Calculated properties

DFT-r2SCAN predicts that Mo₂Al [P-3m1, #164] has a unscreened plasma energy of free electrons of 5.99 eV, a least unscreened plasma energy over polarisations of 5.33 eV, a lowest plasmon of 21.46 eV, a sunlight absorbed by an opaque piece of 42 %, a daylight through a 10 nm film of 15 % and a width of hyperbolic range of 0.00 eV. DFT-r2SCAN gives Ba₂NiPt₃Sb₄ [P-4m2, #115] a unscreened plasma energy of free electrons of 3.98 eV, a least unscreened plasma energy over polarisations of 2.32 eV, a lowest plasmon of 12.47 eV, a plasmonic quality −ε1/ε2 at 633 nm of 0.17, a sunlight absorbed by an opaque piece of 46 % and a daylight through a 10 nm film of 41 %. DFT-r2SCAN gives Mg₂InGa₃ [C2/c, #15] a unscreened plasma energy of free electrons of 7.23 eV, a least unscreened plasma energy over polarisations of 6.90 eV, a lowest plasmon of 12.73 eV, a plasmonic quality −ε1/ε2 at 633 nm of 1.9, a sunlight absorbed by an opaque piece of 12 % and a daylight through a 10 nm film of 12 %. DFT-r2SCAN predicts that CaCo₂GeC [Cmcm, #63] has a unscreened plasma energy of free electrons of 3.70 eV, a least unscreened plasma energy over polarisations of 3.39 eV, a lowest plasmon of 16.47 eV, a sunlight absorbed by an opaque piece of 49 %, a daylight through a 10 nm film of 23 % and a width of hyperbolic range of 0.00 eV.